Calculated properties

Calculations on the (100) surface plane of Zr<sub>2</sub>TiGeO<sub>8</sub> [Imm2] (film thickness 9.9 Å) with PBEsol yield a VBM depth below vacuum of 6.92 eV.

With HISS, we obtain for a 2D sheet of CaSn<sub>2</sub>S<sub>5</sub> [Pmmn] (3 monolayers) a VBM depth below vacuum of 7.44 eV.

With PBEsol, we obtain for the (001) surface of Lu4Hf3O12 [P-1] (12.4 Å film) a VBM depth below vacuum of 5.79 eV.

Calculations on the (100) surface plane of Cd<sub>5</sub>SeTe<sub>4</sub> [I-4m2] (film thickness 6.8 Å) with PBEsol yield a VBM depth below vacuum of 5.25 eV.